{"compound": "ordered Sn0.5Si1.5GeC", "space_group": "Cm", "system": "+1% (010) biaxial strain", "method": "PET-OMAD-S (machine-learned potential)", "volume [Å³ per atom]": 16}
{"compound": "PbSnSeTe", "space_group": "R3m", "system": "P = 2 GPa", "method": "PBEsol", "lattice constant a [Å]": 4.327, "lattice constant c [Å]": 21.17, "density [g/cm³]": 7.727, "mean distance to the nearest neighbour [Å]": 3.008, "shortest distance from Pb to its first shell of neighbours [Å]": 3.036, "longest distance from Pb to its first shell of neighbours [Å]": 3.157}
{"compound": "Fe2Pt3Ni3", "space_group": "Cmmm", "method": "PBE", "formation energy [eV per atom]": -0.2}
{"compound": "Ti2PdPt", "space_group": "Pmm2", "method": "rSCAN", "density of states within about 0.2 eV of the Fermi level [states/eV per atom]": 0.923, "mean Fermi velocity [10⁵ m/s]": 3.497}
{"compound": "LaBiAl2O6", "space_group": "R32", "method": "LDA", "remark": "without LO-TO splitting", "highest zone-center phonon frequency [cm⁻¹]": 758}
{"compound": "wurtzite Si0.5Ge0.5", "space_group": "P63mc", "system": "+1.6% (10-10) biaxial strain", "method": "PET-OMat-S (machine-learned potential)", "volume [Å³ per atom]": 22}
{"compound": "LaSb5O12", "space_group": "R-3m", "system": "+2.4% (0001) biaxial strain", "method": "r2SCAN", "remark": "doubtful", "hole mass (harmonic mean over directions) [m_e]": 1.701}
{"compound": "HgZn3S4", "space_group": "Pm", "system": "+3% biaxial strain in the (010) plane", "method": "PET-OMAD-S (machine-learned potential)", "volume [Å³ per atom]": 21}